{"formula": "TiTaSe2Te2", "sg": "P-6m2, No. 187", "xc": "PBE", "density of electronic states g(E) within roughly 0.2 eV on either side of the Fermi level [states/eV per atom]": 0.748}
{"formula": "Zr2SiGe", "sg": "C2/m", "xc": "r2SCAN", "density of electronic states g(E) within roughly 0.2 eV on either side of the Fermi level [states/eV per atom]": 0.382, "mean Fermi velocity ⟨vF⟩ [10⁵ m/s]": 4.118}
{"formula": "SnHgSeTe", "sg": "R3m, No. 160", "xc": "rVV10", "density of electronic states g(E) within roughly 0.2 eV on either side of the Fermi level [states/eV per atom]": 0.431, "mean Fermi velocity ⟨vF⟩ [10⁵ m/s]": 6.856}
{"formula": "TaCoW2", "sg": "F-43m, No. 216", "case": "+3% equibiaxial strain in (001), other strain components zero", "xc": "PBEsol", "remark": "not the ground state", "density of electronic states g(E) within roughly 0.2 eV on either side of the Fermi level [states/eV per atom]": 0.719, "mean Fermi velocity ⟨vF⟩ [10⁵ m/s]": 2.678, "spin polarization near EF [%]": 1.17, "maximum site-projected spin moment [Bohr magnetons]": 1.343, "strain-induced change in total energy [meV/atom]": 44.17, "avg. in-plane stress (+ = tension) [GPa]": 15.10}